Calculations on the reaction Si2Cl6 → Si(SiCl3)Cl2* + Cl* at a full inhibitor layer of butanethiol (bound by BuSH → C4H9S* + ½ H2; 6.1 per nm²) on bare Cu(111) surface (A = 1.48 nm², P = 10 Pa) with transition-state theory on optB88-vdW//r²SCAN+rVV10 (remark: not checked against measurements; a surface atom is drawn up, over an unknown barrier; from a constrained structure, not a true saddle; its electronic state is in doubt; the final products' energy is unknown; with estimated vibrations) yield a log10(net TOF / s⁻¹) at 250 °C, without competing reactions of -17.0, a log10(net TOF / s⁻¹) at 400 °C, without competing reactions of -13.2 and a log10(net TOF / s⁻¹) at 550 °C, without competing reactions of -10.8.

With PW6B95-D3(BJ)//ωB97X-D3(BJ), we obtain for gas-phase ligand exchange between MoOF4 and Al(CH3)3 to form MoO(CH3)F3 and Al(CH3)2F (remark: not checked against measurements) a ΔH of reaction at 298 K of -84.9 kJ/mol.

Calculations on the surface step SiN(ads) → N(ads) + Si(ads) on NbSi2(10-12) with Si termination with harmonic transition-state theory on RPBE//rev-vdW-DF2 (remark: the surface itself rearranges) yield a log10 of the reverse rate constant in s⁻¹ at 300 °C, per site at unit coverages of 6.8.

With optB88-vdW//r²SCAN+rVV10, we obtain for (cyclopentadienyl)tris(dimethylamido)hafnium adsorbed on a full inhibitor layer of ethanethiol (bound by EtSH → C2H5S* + ½ H2; 6.1 per nm²) on bare W(110) surface (slab cell with a surface area of 1.48 nm²) (remark: not checked against measurements) a molecular adsorption energy (negative if bound) of -0.58 eV.

With ωB97X-D3(BJ), we obtain for gaseous CdH2⁺ (doublet, cation of: cadmium dihydride) a Hirshfeld partial charge on cadmium of 0.80 e, a Hirshfeld net atomic charge on each hydrogen of 0.10 e, a Cd Hirshfeld spin population of 0.18 and a spin population (Hirshfeld) of each hydrogen atom of 0.41.

With r²SCAN ΔSCF, we obtain for a Ga atom (with a share of the trapped electrons; neighbours O at 1.86, 1.90, 1.91 and 1.99 Å; nearest metal In at 2.65 Å; 2.7 Å from the defect) at interstitial H (charge -1; as a hydroxyl; nearest metals Zn at 2.3 Å, In at 2.5 Å, Zn at 2.5 Å, In at 2.6 Å and Ga at 2.7 Å) in amorphous In-Ga-Zn oxide (In:Ga:Zn = 2:1:2) (remark: not checked against measurements; a learned potential made the glass; it may ionize in a larger cell; metals trap two of the electrons, and in HSE06 such forms are almost never as stable as charge +1; includes a lasting rearrangement of the glass; without the cell's charged background, about 0.2 eV higher per unit of positive charge) a Ga 2p chemical shift in binding energy, referenced to the average of all Ga sites in the defect-free film of -0.74 eV.

Calculations on one B atom filling a single Rh vacancy 2.3 Å beneath the Al/Rh-terminated (110) facet of RhAl (optimized geometry has B off its nominal site) with BEEF-vdW on rescaled rev-vdW-DF2 geometries (remark: the same calculation in rev-vdW-DF2 missed its lab check on pure metals) yield a formation energy of substitutional B at the Rh site relative to BH3(g) − 3/2 H2(g) and Rh(s) of 2.70 eV and a segregation energy relative to the equivalent site 4.3 Å below the surface (negative if this site is favored) of -1.00 eV.

With r²SCAN+rVV10, we obtain for wurtzite AlN with Ca on 8.33% of the cation sites and Ti on 8.33% of the cation sites ((0001) film at +3% biaxial strain, one quasi-random Al40Ca4Ti4N48 cell) an ECN of Al of 3.9, a mean Al bond length of 1.920 Å, an ECN of Ca of 4.2, a mean Ca bond length of 2.280 Å, an ECN of Ti of 4.0 and a mean Ti bond length of 1.960 Å.

Calculations on the reaction MoF6(g) + 7 SiHCl3(g) → MoSi2(s) + 7/2 SiCl4(g) + 3/2 SiF4(g) + 7 HCl(g) with RPBE//rev-vdW-DF2 (remark: this method missed its lab check, putting depositions too far uphill) yield an electronic reaction energy ΔEr of -1.85 eV, a Gibbs reaction energy at 200 °C, all gases at 1 bar each of -3.97 eV, a Gibbs reaction energy at 300 °C, all gases at 1 bar each of -4.39 eV and a Gibbs reaction energy at 400 °C, all gases at 1 bar each of -4.81 eV.

Calculations on a C atom (in C11H24N3Zr; bonded to 3 H and N; C-N 1.47 Å; one of 4 alike) of reacted ZrCp(NMe2)3 (turned into C11H24N3Zr (with H from the slab, on O)) on amorphous SiO2 bearing 4.1 OH groups per square nanometer (areal coverage of 0.69 per square nanometer) with HSE06 ΔSCF on r²SCAN+rVV10 geometries (remark: its lab check passed, but had no case like this; one small patch, and a learned potential made the glass; the surface is metastable, as it has a lower form; other products may be lower) yield a BE(C 1s) relative to E_vac of the surface prior to adsorption (single-line experimental calibration) of 290.79 eV.

Calculations on one H2O molecule in amorphous InGaZnO4 (at one cell's lowest site, centred 2.01 Å from the nearest atom of the undisturbed glass, closest contact H to O 1.46 Å) with r²SCAN+rVV10 (remark: not checked against measurements; a learned potential made the glass; for the intact gas, which may also react with the glass) yield an incorporation energy E_inc (free-gas reference, negative means bound) of -0.42 eV and a zero-point energy correction to the solution energy of 0.12 eV.

With HSE06 on r²SCAN geometries, we obtain for the 98 O atoms in amorphous In-Ga-Zn oxide (In:Ga:Zn = 2:2:1) (defect-free, quenched sample 8) (remark: such values missed their lab check; a learned potential made the glass) an absolute oxygen-17 quadrupolar coupling C_Q averaged over all oxygen atoms of 4.21 MHz, a mean oxygen-17 quadrupolar coupling magnitude C_Q for the 61 atoms with 3 metal nearest neighbours of 5.13 MHz and a mean oxygen-17 quadrupolar coupling magnitude C_Q for the 37 atoms with 4 metal nearest neighbours of 2.70 MHz.

With PBEsol on HSE06 geometries, we obtain for interstitial Hf in diamond cubic Si (space group Fd-3m) (charge +2, spin 1, about C3v symmetry, nucleus: Si with 4 Si at 2.34 to 2.45 Å and 1 Hf at 2.85 Å, 2.85 Å from the atom with the most spin, mean of 3 alike) (remark: the ground state is unsure; the isotropic part lacks core polarization) an isotropic hyperfine constant a(²⁹Si) of -3.11 MHz and a ²⁹Si anisotropic hyperfine parameter b (with A∥ = a + 2b) of -5.04 MHz.

Calculations on gaseous MoMe(CO)2⁻ (triplet, anion of: dicarbonyl(methyl)molybdenum) with ωB97X-D3(BJ) (remark: a ground state's spin is unsure) yield a Hirshfeld partial charge on molybdenum of 0.22 e, a Hirshfeld charge on the CH₃ ligand of -0.43 e, a lowest Hirshfeld charge on any carbonyl ligand of -0.40 e, a most positive Hirshfeld charge on a single CO ligand of -0.39 e, a Mo Hirshfeld spin population of 1.82 and an integrated Hirshfeld spin density on the methyl group of 0.03.

With hybrid DFT (HSE06), we obtain for a ruthenium-for-zinc substitution in wurtzite OZn (charge +1, spin 5/2, about C3v symmetry, nucleus: O with 4 Zn at 1.97 to 2.01 Å, 3.19 Å from the atom with the most spin) a Fermi contact hyperfine coupling a_iso of ¹⁷O of -0.48 MHz, a ¹⁷O dipolar hyperfine coupling T (A∥ = a_iso + 2T) of -0.41 MHz, a ¹⁷O quadrupolar coupling constant CQ of 0.24 MHz, a nuclear quadrupole coupling asymmetry η of 0.00, a local spin population from Voronoi analysis of 0.007 electrons and a spin-up minus spin-down p occupation in the atom's PAW sphere of 0.002 electrons.

Calculations on B4 Al0.75Sc0.25N with 4.17% P occupancy of the anion site (single-domain, fully relaxed Al36Sc12P2N46 supercell, one special quasi-random structure) with DFT (r2SCAN) (remark: not checked against measurements) yield an e33 of 1.96 C/m², an e31 of -0.60 C/m², an e15 of -0.23 C/m² and an e31,eff of a substrate-clamped thin film of -1.47 C/m².

Calculations on O2 adsorbed on bare TiN(111), ending in Ti (coverage 1.08 per nm², reacted: split into 2 × O (on Ti), 1 O-O bond opened) with r²SCAN+rVV10 (remark: the slab's magnetism is unchecked; the slab's magnetism is probably much exaggerated) yield a shortest O(adsorbate)-Ti(surface) bond length of 1.94 Å.

With DD-PBE0 on HSE06 geometries, we obtain for an aluminum-for-hafnium substitution in ferroelectric orthorhombic HfO2 (charge +1, spin 1, about C1 symmetry, nucleus: O with 3 Hf at 2.00 to 2.22 Å, 2.67 Å from the atom with the most spin) (remark: a lower, rearranged state exists; the electron may be partly the host's own) a Fermi contact hyperfine coupling a_iso of ¹⁷O of -4.92 MHz, a ¹⁷O dipolar hyperfine coupling T (A∥ = a_iso + 2T) of -4.79 MHz, a ¹⁷O quadrupolar coupling constant CQ of 1.77 MHz and a local spin population from Voronoi analysis of 0.054 electrons.

With optB88-vdW//rev-vdW-DF2, we obtain for the reaction SiF2N(CH3)2* → N(CH3)2* + SiF2* on Si-terminated MnP-type RhSi(011) (axes b < a < c) (remark: the same calculation in rev-vdW-DF2 missed its lab check) an activation barrier relative to the adsorbed reactant of 0.51 eV.

With r²SCAN+rVV10, we obtain for a surface O atom (bonded to 6 Mg; 2.2 Å below the surface's top heavy atom; one of 12 alike) of fluorinated MgO(111), with 13.1 bridging F per nm² a bonded O–Mg distance of 2.10 Å.

Calculations on rutile-phase TiO2 ((100) film strained 25% of the way to the lattice of MoO2, space group Pnnm, the ideal rutile cell's axes) with r²SCAN+rVV10 (remark: not checked against measurements; undoped rutile TiO2 comes out much too soft) yield an ionic polarization calculated from formal charges of 0.0 μC cm⁻².

With rev-vdW-DF2 with HSE06 band edges, we obtain for interstitial Pt in α-Si3N4 (space group P31c) (with the pure elements as reservoirs) (remark: a lower state may be missing; not checked against measurements) a formation energy with the Fermi level at midgap of 4.02 eV and a defect charge state q (EF at midgap) of 0.00 e.

With r²SCAN+rVV10, we obtain for a 180° ferroelectric domain wall lying in the (10-10) plane of wurtzite MgTe (IDB* (zigzag) inversion domain wall, biaxial strain -3% normal to the polar axis) (remark: not checked against measurements; small changes of the gap are unreliable) a calculated Eg (of a single domain, on the supercell's k-mesh) of 3.09 eV, a calculated Eg (with the walls, on the supercell's k-mesh) of 3.11 eV, a valence-band offset relative to a single domain of 0.01 eV and a conduction band edge relative to a single domain's of 0.03 eV.

Calculations on the ligand transfer F* + BCl3 → Cl* + BFCl2, which hands Cl to a top Al atom (originally bonded to 4 F and 2 O) on AlOF in amorphous form (A = 1.39 nm² per surface cell) with transition-state theory on RPBE//r²SCAN+rVV10 (remark: r2SCAN+rVV10 missed its lab check on barriers; a lower path may exist; much of the barrier may be the way back from a partly reacted state; one site of one small amorphous model; the barrier may be largely the molecule's release from another site; the starting site has a lower form; this method's largest rise lies between other states) yield a log10 of the reaction rate per free site (s⁻¹) from the gas at 1 Torr and 150 °C of -8.6, a log10 of the reaction rate per free site (s⁻¹) from the gas at 1 Torr and 250 °C of -6.6 and a log10 of the reaction rate per free site (s⁻¹) from the gas at 1 Torr and 350 °C of -5.3.

Calculations on a titanium interstitial in monoclinic ordered In0.125Al0.875N (space group Cm, No. 8) (ordered alloy) with r²SCAN with HSE06 band edges (remark: a lower state may be missing; an unsure finite-size correction) yield a zero-phonon line for hole capture in charge state +2 of 2.30 eV, a relaxation energy for hole capture in charge state +2 of 0.82 eV, an avg. phonon energy (h⁺ capture at q = +2) of 80 meV, a lower-bound Huang-Rhys factor for capture of a hole by the defect with charge +2 of 10.3, a classical NMP hole-capture barrier (initial charge state +2) of 0.66 eV and a 300 K emission peak width (FWHM) for capture of a VBM hole by the +2 charge state of 0.63 eV.

With HSE06 (relaxed in HSE06), we obtain for the O-site Cl dopant in amorphous InGaZnO (In/Ga/Zn = 10/1/1) (O site, original bond lengths 1.84 Å (Ga), 2.04 Å (In), 2.14 Å (In), Fermi energy at the CBM, relative to ½Cl2 and ½O2) (remark: a learned potential made the glass; not checked against measurements; one site in one model; includes a lasting rearrangement of the glass) a formation energy in charge state +1 of 1.41 eV.

Calculations on the Σ3 (111)[1-10] symmetric tilt grain boundary in rock-salt HfN with DFT (r2SCAN) (remark: not checked against measurements) yield an EGB of -0.118 J m-2 and an excess volume per unit interface area of 0.10 Å.

With DFT (r2SCAN), we obtain for an extra Cu atom in phosphosilicate glass with one P to eight Si (charge 0, mean over cells) (remark: the glass is a bond-switching model) a Bader charge of Cu at the start of migration of 0.61 e, an initial-state total magnetic moment for migration of 1 μB, a shortest interatomic distance to Cu in the initial state of migration of 1.86 Å and an elastic strain energy of the glass network at the start of migration of 3.44 eV.

With r²SCAN+rVV10, we obtain for one Ag atom on free-standing monolayer 1H-MoS2 with Re in place of one Mo (at the transition state for passing through) a perpendicular distance from the mid-plane of the sheet of 0.00 Å, a QTAIM charge of Ag of 0.17 e, a μ_Ag (Hirshfeld) of 0.00 μB, a net magnetic moment (spin) of 0 μB, a distance of closest approach between Ag and S atoms of 2.37 Å and a distance of closest approach between Ag and Re atoms of 2.47 Å.

With RPBE, we obtain for tetragonal HfCo2Si2 (hafnium cobalt silicide) (space group I4/mmm, No. 139) (remark: not checked against measurements) an a-axis Drude plasma energy squared of 12.6 eV² and a squared Drude plasma frequency (ħω_p)² along c of 29.7 eV².

With transition-state theory with Eckart tunneling on PW6B95-D3(BJ)//ωB97X-D3(BJ), we obtain for the gas-phase abstraction TiF4 + SiH3 → TiF3 + SiH3F (remark: not checked against measurements) a log10 of the bimolecular rate constant in cm³/(molecule·s) at 100 °C (high-pressure limit) of -15.3, a log10 of the bimolecular rate constant in cm³/(molecule·s) at 200 °C (high-pressure limit) of -14.7, a log10 of the bimolecular rate constant in cm³/(molecule·s) at 300 °C (high-pressure limit) of -14.2 and a log10 of the bimolecular rate constant in cm³/(molecule·s) at 400 °C (high-pressure limit) of -13.9.

With harmonic transition-state theory on RPBE//rev-vdW-DF2, we obtain for the reaction Al(CH3)3* + TaCl5* → Al(CH3)3Cl* + TaCl4* on the Al-terminated Al3Ta(110) surface (remark: further bonds break past the saddle) a log10 of the forward rate constant in s⁻¹ at 200 °C, per site at unit coverages of 3.2, a log10 of the forward rate constant in s⁻¹ at 300 °C, per site at unit coverages of 4.7 and a log10 of the forward rate constant in s⁻¹ at 400 °C, per site at unit coverages of 5.7.